First-principles data

At the r2SCAN+rVV10 level, C7H5ClO2Ru (P21/c) shows a Ru 4d PDOS per atom integrated over occupied states of 6.8, a Ru 4d-band center vs. VBM (occupied states) of -2.53 eV, a H 1s PDOS per atom integrated over occupied states of 0.7, a H 1s-band center vs. VBM (occupied states) of -6.49 eV, a C 2p PDOS per atom integrated over occupied states of 2.6 and a C 2p-band center vs. VBM (occupied states) of -5.24 eV.